formula, case, functional, remark, "Sc 2p3/2 BE (vs. E_vac of the adsorbate-free surface, one-point calibration to experiment) [eV]"
"SiO₂(101) (α-cristobalite, single SiOH: 4.9 nm⁻²)", "Sc atom (bonded to 11 C, and to O of the surface) of intact adsorbed Sc(MeCp)3, θ = 0.61 nm⁻²", PBEsol ΔSCF on r2SCAN+rVV10 geometries, "its lab check passed, but had no case like this; partly dissociated, with a bond stretched by over 18%; its calibration, in a metal, may not carry over; less sure for a transition metal in a compound", 404.68